Computed values

Slack's formula on r2SCAN's elastic constants run on MgAl2SiN4 [Pmn21] finished: lattice thermal conductivity at 300 K by Slack's formula = 28.1 W/(m K)
Slack's formula on r2SCAN's elastic constants run on orthorhombic perovskite strontium zirconium trioxide [Pnma] finished: lattice thermal conductivity at 300 K by Slack's formula = 11.2 W/(m K); vs experiment: thermal conductivity = 0.0226 W/(cm K) (ceramic, 298.2 K, 88% dense)
Slack's formula on r2SCAN's elastic constants run on Mg2Ge3O8 [C2/m] finished: lattice thermal conductivity at 300 K by Slack's formula = 4.9 W/(m K)
Slack's formula on r2SCAN's elastic constants run on ordered ZnSe0.25S0.75 [R3m] finished: lattice thermal conductivity at 300 K by Slack's formula = 4.48 W/(m K)
Slack's formula on r2SCAN's elastic constants run on La5AlSi2O13 [Pm] finished: lattice thermal conductivity at 300 K by Slack's formula = 2.4 W/(m K)
Slack's formula on r2SCAN's elastic constants run on Mg2ZnS3 [Cmc21] finished: lattice thermal conductivity at 300 K by Slack's formula = 2.16 W/(m K)
Slack's formula on r2SCAN's elastic constants run on Rb2CuTaTe4 [Fddd] finished: lattice thermal conductivity at 300 K by Slack's formula = 0.174 W/(m K)
Slack's formula on r2SCAN's elastic constants run on wolframite-type ScNbO4 [P2/c] finished: lattice thermal conductivity at 300 K by Slack's formula = 6.4 W/(m K)
Slack's formula on r2SCAN's elastic constants run on Al2GeS [I-42d] finished: lattice thermal conductivity at 300 K by Slack's formula = 8.5 W/(m K)
Slack's formula on r2SCAN's elastic constants run on ordered Mg0.5Hg0.5O [R-3m] finished: lattice thermal conductivity at 300 K by Slack's formula = 1.03 W/(m K)
Slack's formula on r2SCAN+U's elastic constants run on Ba2MgCoV2F14 [C2/c] finished: lattice thermal conductivity at 300 K by Slack's formula = 0.6 W/(m K)
Slack's formula on r2SCAN+rVV10's elastic constants run on Sc2GeTe4 [C2/m] finished: lattice thermal conductivity at 300 K by Slack's formula = 4.47 W/(m K)
Slack's formula on r2SCAN's elastic constants run on cubic zinc monosulfide finished: lattice thermal conductivity at 300 K by Slack's formula = 12.7 W/(m K); vs experiment: thermal conductivity = 0.27 W/(cm K) (cubic, 300 K)
Slack's formula on r2SCAN+U's elastic constants run on BaV3O8 [P21/m] finished: lattice thermal conductivity at 300 K by Slack's formula = 1.7 W/(m K)
Slack's formula on r2SCAN's elastic constants run on rutile MgF2 [P42/mnm] finished: lattice thermal conductivity at 300 K by Slack's formula = 12.6 W/(m K); vs experiment: thermal conductivity = 14.6 W/(m K) (Kodak Irtran 1)
Slack's formula on r2SCAN's elastic constants run on calcium pyroniobate [P-1] finished: lattice thermal conductivity at 300 K by Slack's formula = 1.5 W/(m K)